Simulation summary

## the reaction Al(C2H5)3* + ZrF4* → Al(C2H5)3F* + ZrF3* on Al-terminated D023-ZrAl3(110)
rev-vdW-DF2 results
remark: the barrier may be too low, as DFT didn't follow the whole path
breaking Zr-F bond distance at the TS: 2.28 Å
length of the forming Al-F bond in the transition state: 2.57 Å
ν_imag of the transition state (magnitude, slab frozen): 45 cm⁻¹
net charge on the adsorbate at the saddle point (Bader partitioning): -0.98 e
E_ZPE(TS) − E_ZPE(IS): 0.01 eV